DFT results

PBEsol gives HfAuZn2 (F-43m) a density of states N(E) averaged over approximately EF ± 0.2 eV of 0.328 states/eV per atom and an average electron speed at the Fermi level of 7.128 10⁵ m/s.